According to HSE06, neutral antisite gold on the sulfur sublattice (3-fold site) in orthorhombic AuScBaS3 (#63) (36-atom cell, from the pure elements) (remark: doubtful: it includes the strain energy of another functional's geometry) has a formation energy of 3.3 eV.